{"compound": "amorphous phase of In-Ga-Zn-O with 10:1:1 cation stoichiometry", "system": "O atom (bonded to 4 In; 2.71 Å from the defect) at an O vacancy holding one H (charge +1; as H on metal; the missing O was bonded to 4 In; nearest metals In at 2.1 Å, In at 2.2 Å, In at 2.3 Å, In at 2.6 Å and In at 3.5 Å)", "method": "HSE06 on r²SCAN geometries", "remark": "such values missed their lab check; a learned potential made the glass", "¹⁷O quadrupole coupling constant (C_Q) [MHz]": -1.37}
{"compound": "amorphous InGaZnO4 (cooled at 3 K/ps)", "system": "O atom (bonded to 1 In, 1 Ga and 1 Zn; to 1 In, 1 Ga and 2 Zn without the defect; 2.52 Å from the defect) at an O vacancy (charge +2; the missing O was bonded to 1 In, 1 Ga and 2 Zn; nearest metals Ga at 1.9 Å, In at 2.1 Å, Zn at 2.5 Å, Zn at 2.5 Å and In at 3.7 Å)", "method": "HSE06 on r²SCAN geometries", "remark": "such values missed their lab check; a learned potential made the glass", "¹⁷O quadrupole coupling constant (C_Q) [MHz]": 3.14}
{"compound": "amorphous Ga2O3", "system": "O atom (bonded to 3 Ga; 3.90 Å from the defect) at interstitial H (charge -1; as a hydroxyl; nearest metals Ga at 2.4 Å, Ga at 2.6 Å, Ga at 2.7 Å, Ga at 2.8 Å and Ga at 2.9 Å)", "method": "HSE06 on r²SCAN geometries", "remark": "such values missed their lab check; a learned potential made the glass; metals trap two of the electrons, and in HSE06 such forms are almost never as stable as charge +1; includes a lasting rearrangement of the glass", "¹⁷O quadrupole coupling constant (C_Q) [MHz]": 5.24}
{"compound": "amorphous In-Ga-Zn oxide (In:Ga:Zn = 1:3:6)", "system": "O atom (bonded to 2 Ga and 1 Zn at 1.82 to 2.00 Å), defect-free, quenched sample 1", "method": "LAK on r²SCAN geometries", "remark": "such values missed their lab check; a learned potential made the glass", "¹⁷O quadrupole coupling constant (C_Q) [MHz]": 4.74}
{"compound": "amorphous In-Ga-Zn oxide (In:Ga:Zn = 2:1:1)", "system": "O atom (bonded to 4 In; 3.79 Å from the defect) at an O vacancy holding one H (charge -1; as H on metal; the missing O was bonded to 3 In and 1 Zn; nearest metals In at 2.0 Å, In at 2.1 Å, Zn at 2.3 Å, In at 2.5 Å and Zn at 3.3 Å)", "method": "HSE06 on r²SCAN geometries", "remark": "such values missed their lab check; a learned potential made the glass; it may ionize in a larger cell; metals trap two of the electrons, and in HSE06 such forms are almost never as stable as charge +1; includes a lasting rearrangement of the glass; the sign means little, as η is near 1", "¹⁷O quadrupole coupling constant (C_Q) [MHz]": 2.47}
{"compound": "amorphous In-Ga oxide (In:Ga = 1:5)", "system": "O atom (neighbours Ga at 1.90 Å (which has 4 O), Ga at 1.93 Å (4 O), Ga at 1.98 Å (4 O); 3.88 Å from the defect) at an O vacancy (charge +2; the missing O was bonded to 3 Ga; nearest metals Ga at 2.0 Å, Ga at 2.1 Å, Ga at 2.5 Å, In at 3.0 Å and Ga at 3.3 Å)", "method": "r2SCAN", "remark": "such values missed their lab check; a learned potential made the glass", "¹⁷O quadrupole coupling constant (C_Q) [MHz]": 2.90, "electric field gradient asymmetry parameter": 0.65}
{"compound": "amorphous In-Zn-O with In:Zn = 1:1", "system": "O atom (of a hydroxyl; neighbours Zn at 1.96 Å (which has 4 O), Zn at 2.03 Å (5 O), Zn at 2.07 Å (5 O); H at 1.017 Å; 1.02 Å from the defect) at interstitial H (charge +1; as a hydroxyl; nearest metals Zn at 2.2 Å, Zn at 2.4 Å, Zn at 2.5 Å, In at 2.6 Å and In at 2.7 Å)", "method": "LAK on r²SCAN geometries", "remark": "such values missed their lab check; a learned potential made the glass; includes a lasting rearrangement of the glass", "¹⁷O quadrupole coupling constant (C_Q) [MHz]": -3.09, "electric field gradient asymmetry parameter": 0.49}
{"compound": "amorphous In-Ga-Zn oxide (In:Ga:Zn = 3:2:1)", "system": "O atom (bonded to 1 In, 2 Ga and 1 Zn; 3.14 Å from the defect) at an O vacancy holding two H (charge +2; as one H on metal and a hydroxyl; the missing O was bonded to 2 In and 1 Zn; nearest metals In at 1.9 Å, Zn at 2.3 Å, In at 2.6 Å, Ga at 2.9 Å and Ga at 3.3 Å)", "method": "HSE06 on r²SCAN geometries", "remark": "such values missed their lab check; a learned potential made the glass", "¹⁷O quadrupole coupling constant (C_Q) [MHz]": -2.81}
{"compound": "amorphous phase of In-Ga-Zn-O with 4:2:3 cation stoichiometry", "system": "O atom (bonded to 2 In, 1 Ga and 1 Zn; to 1 In, 1 Ga and 1 Zn without the defect; 3.80 Å from the defect) at an O vacancy holding one H (charge -1; as H on metal; the missing O was bonded to 3 In and 1 Zn; nearest metals In at 2.2 Å, In at 2.2 Å, Zn at 2.3 Å, In at 2.3 Å and Ga at 3.2 Å)", "method": "r2SCAN", "remark": "such values missed their lab check; a learned potential made the glass; it may ionize in a larger cell; metals trap two of the electrons, and in HSE06 such forms are almost never as stable as charge +1", "¹⁷O quadrupole coupling constant (C_Q) [MHz]": -2.66, "electric field gradient asymmetry parameter": 0.65}
{"compound": "amorphous phase of In-Ga-Zn-O with 3:1:2 cation stoichiometry", "system": "O atom (bonded to 4 Zn; 2.60 Å from the defect) at an O vacancy holding one H (charge -1; as H on metal; the missing O was bonded to 2 In and 2 Zn; nearest metals In at 1.3 Å, In at 1.7 Å, In at 2.8 Å, Zn at 3.8 Å and Ga at 3.8 Å)", "method": "HSE06 on r²SCAN geometries", "remark": "such values missed their lab check; a learned potential made the glass; metals trap two of the electrons, and in HSE06 such forms are almost never as stable as charge +1", "¹⁷O quadrupole coupling constant (C_Q) [MHz]": 1.14}
{"compound": "amorphous phase of In-Ga-Zn-O with 1:1:4 cation stoichiometry", "system": "O atom (bonded to 1 In and 2 Ga; 2.36 Å from the defect) at interstitial H (charge -1; as a hydroxyl; nearest metals Zn at 2.4 Å, Zn at 2.4 Å, Ga at 3.1 Å, In at 3.4 Å and Ga at 3.4 Å)", "method": "LAK on r²SCAN geometries", "remark": "such values missed their lab check; a learned potential made the glass; metals trap two of the electrons, and in HSE06 such forms are almost never as stable as charge +1", "¹⁷O quadrupole coupling constant (C_Q) [MHz]": 4.12}
{"compound": "amorphous In2O3", "system": "O atom (bonded to 3 In at 2.11 to 2.18 Å), defect-free, quenched sample 1", "method": "HSE06 on r²SCAN geometries", "remark": "such values missed their lab check; a learned potential made the glass", "¹⁷O quadrupole coupling constant (C_Q) [MHz]": 4.73}
{"compound": "amorphous phase of In-Ga-Zn-O with 1:3:2 cation stoichiometry", "system": "O atom (bonded to 1 In, 1 Ga and 1 Zn; 3.00 Å from the defect) at an O vacancy (charge +2; the missing O was bonded to 1 In, 1 Ga and 1 Zn; nearest metals In at 2.4 Å, Zn at 2.4 Å, Ga at 3.2 Å, Ga at 3.3 Å and In at 3.4 Å)", "method": "LAK on r²SCAN geometries", "remark": "such values missed their lab check; a learned potential made the glass; includes a lasting rearrangement of the glass", "¹⁷O quadrupole coupling constant (C_Q) [MHz]": 5.80}
{"compound": "amorphous phase of In-Ga-Zn-O with 2:1:3 cation stoichiometry", "system": "O atom (bonded to 4 In; 3.81 Å from the defect) at interstitial H (charge +1; as a hydroxyl; nearest metals Zn at 2.3 Å, In at 2.3 Å, Zn at 2.4 Å, Ga at 2.7 Å and Zn at 3.0 Å)", "method": "HSE06 on r²SCAN geometries", "remark": "such values missed their lab check; a learned potential made the glass; the sign means little, as η is near 1", "¹⁷O quadrupole coupling constant (C_Q) [MHz]": 1.49}
{"compound": "amorphous phase of In-Ga-Zn-O with 5:1:6 cation stoichiometry", "system": "O atom (bonded to 4 Zn; 2.76 Å from the defect) at an O vacancy holding two H (charge +2; as one H on metal and a hydroxyl; the missing O was bonded to 1 In and 3 Zn; nearest metals Zn at 1.8 Å, In at 2.0 Å, Zn at 2.4 Å, Zn at 2.4 Å and In at 3.6 Å)", "method": "r2SCAN", "remark": "such values missed their lab check; a learned potential made the glass; includes a lasting rearrangement of the glass", "¹⁷O quadrupole coupling constant (C_Q) [MHz]": 2.31, "electric field gradient asymmetry parameter": 0.78}
{"compound": "amorphous In-Ga-O with In:Ga = 3:1", "system": "O atom (bonded to 2 In and 1 Ga at 1.83 to 2.11 Å) (the higher in coupling of 2 such), defect-free quenched configuration #2", "method": "r²SCAN with semicore states", "remark": "such values missed their lab check; a learned potential made the glass", "¹⁷O quadrupole coupling constant (C_Q) [MHz]": 5.74}
{"compound": "amorphous In-Ga-O with In:Ga = 1:2", "system": "O atom (bonded to 2 In and 2 Ga at 1.83 to 2.24 Å), defect-free quenched configuration #2", "method": "r2SCAN", "remark": "such values missed their lab check; a learned potential made the glass", "¹⁷O quadrupole coupling constant (C_Q) [MHz]": -2.52, "electric field gradient asymmetry parameter": 0.83}
{"compound": "amorphous phase of In-Ga-Zn-O with 4:1:1 cation stoichiometry", "system": "O atom (bonded to 3 In and 1 Zn; 3.35 Å from the defect) at an O vacancy (charge 0; the missing O was bonded to 2 In and 2 Ga; nearest metals Ga at 1.5 Å, Ga at 1.7 Å, In at 2.3 Å, In at 2.4 Å and Ga at 3.4 Å)", "method": "r2SCAN", "remark": "such values missed their lab check; a learned potential made the glass; the structure isn't a minimum in HSE06", "¹⁷O quadrupole coupling constant (C_Q) [MHz]": -2.35, "electric field gradient asymmetry parameter": 0.87}
{"compound": "amorphous phase of In-Ga-Zn-O with 2:3:1 cation stoichiometry", "system": "O atom (bonded to 3 In; 3.29 Å from the defect) at an O vacancy holding one H (charge +1; as H on metal; the missing O was bonded to 2 In, 1 Ga and 1 Zn; nearest metals Ga at 1.8 Å, In at 2.1 Å, Zn at 2.5 Å, In at 2.5 Å and In at 3.6 Å)", "method": "HSE06 on r²SCAN geometries", "remark": "such values missed their lab check; a learned potential made the glass", "¹⁷O quadrupole coupling constant (C_Q) [MHz]": -5.02}
{"compound": "amorphous In-Ga-Zn oxide (In:Ga:Zn = 1:2:1)", "system": "O atom (bonded to 1 In, 1 Ga and 1 Zn; 2.91 Å from the defect) at an O vacancy holding two H (charge +2; as one H on metal and a hydroxyl; the missing O was bonded to 1 Ga and 3 Zn; nearest metals Zn at 1.8 Å, Zn at 1.9 Å, Zn at 2.1 Å, Ga at 2.4 Å and In at 3.4 Å)", "method": "r2SCAN", "remark": "such values missed their lab check; a learned potential made the glass", "¹⁷O quadrupole coupling constant (C_Q) [MHz]": 4.91, "electric field gradient asymmetry parameter": 0.07}
{"compound": "amorphous phase of In-Ga-Zn-O with 5:1:3 cation stoichiometry", "system": "O atom (bonded to 3 In and 1 Zn at 1.94 to 2.23 Å), defect-free quenched configuration #4", "method": "r2SCAN", "remark": "such values missed their lab check; a learned potential made the glass", "¹⁷O quadrupole coupling constant (C_Q) [MHz]": -2.09, "electric field gradient asymmetry parameter": 0.82}
{"compound": "amorphous Ga-Zn-O with Ga:Zn = 1:1", "system": "O atom (bonded to 2 Ga and 1 Zn at 1.83 to 1.99 Å), defect-free quenched configuration #2", "method": "r²SCAN with semicore states", "remark": "such values missed their lab check; a learned potential made the glass", "¹⁷O quadrupole coupling constant (C_Q) [MHz]": -4.71}
{"compound": "amorphous phase of In-Ga-Zn-O with 2:2:1 cation stoichiometry", "system": "O atom (bonded to 3 In and 1 Zn; 3.62 Å from the defect) at interstitial H (charge +1; as a hydroxyl; nearest metals Ga at 2.5 Å, In at 2.7 Å, Ga at 2.8 Å, Zn at 2.8 Å and In at 2.9 Å)", "method": "HSE06 on r²SCAN geometries", "remark": "such values missed their lab check; a learned potential made the glass", "¹⁷O quadrupole coupling constant (C_Q) [MHz]": -2.57}
{"compound": "amorphous In-Ga-O with In:Ga = 1:1", "system": "O atom (bonded to 1 In and 2 Ga at 1.86 to 2.10 Å), defect-free quenched configuration #3", "method": "HSE06 on r²SCAN geometries", "remark": "such values missed their lab check; a learned potential made the glass", "¹⁷O quadrupole coupling constant (C_Q) [MHz]": 4.77}